First-principles data

Within GGA-PBEsol, In2SnSe (space group Pmn21) is found to have an average volume per atom of 32 Å³ per atom. Within r²SCAN, Cu1 Pt3 Rh1 (space group #107) is found to have a crystal density of 17.17 g/cm³, a ⟨d_NN⟩ of 2.647 Å, a unit-cell edge length a of 3.286 Å, a unit-cell edge length c of 13.47 Å and an average distance from the Pt site to its 10 nearest neighbors of 2.690 Å. Within GGA-PBEsol, F6 K2 Mo1 (space group #164) is found to have a computed band gap of 0.0 eV. Co1 Ni1 Sc6 (space group #47) (-1.2% strain applied along the [010] axis) was studied in GGA-PBEsol, where its DOS within ~0.2 eV of E_F equals 1.483 states/eV per atom, its spin polarization near E_F equals 1.91 %, its largest single-site spin moment (m_max) equals 0.093 μB, its E_strained − E_unstrained equals 0.852 meV/atom and its tension-positive uniaxial stress equals -1.011 GPa. Within rev-vdW-DF2, Br1 Pd1 S1 (space group #12) (remark: doubtful) is found to have an electron effective mass m* of 0.59 mₑ. orthorhombic SrSnO3 (space group Pnma) (+5.4% shear strain between [001] and [010]) was studied in PET-OMat-S+D3(BJ) (machine-learned potential), where its E_strained − E_unstrained equals 9.512 meV/atom and its shear stress σ_s equals 4.170 GPa. Hg1 Pb2 S2 Se2 Sn1 (space group #6) was studied in HSE, where its computed band gap equals 0.0 eV. Within GGA-PBEsol, Mo1 O6 Sr3 (space group #12) (pressurized to 10 GPa) is found to have a median optical excitation energy of 7.740 eV. Al2 Ga1 La2 Pb1 (space group #187) was studied in r²SCAN, where its formation energy equals -0.6 eV per atom. Bi1 O2 Y2 (space group #139) (pressurized to 2.5 GPa) was studied in r²SCAN, where its ΔV/V_0 equals -3.097 %. YScCTe (space group P63mc) (on the lattice of YScCSe) was studied in PET-OMAD-S (machine-learned potential), where its elastic stiffness coefficient c44 equals 117.3 GPa, its polycrystalline Poisson's ratio ν (Hill average) equals 0.247, its longitudinal acoustic velocity (polycrystalline average) equals 6.302 km/s, its transverse elastic wave velocity in the polycrystal equals 3.653 km/s and its Debye temperature from elastic wave velocities equals 462.8 K. Within HISS+SOC, CH3Cl (space group #14) is found to have a computed minimum direct band gap of 7.685 eV and a hole effective mass (harmonic mean over directions) of 2.817 mₑ.